At the r2SCAN+U level, LuMoO3 in Pnma, no. 62 shows a largest atomic moment of 1.66 μB, a magnetisation of 0.00 T and a lead of parallel spins over the best other order of -51.8 meV per magnetic atom. According to r2SCAN meta-GGA, PdSbO4 in Cmmm, no. 65 has an energy of formation of -1.02 eV per atom.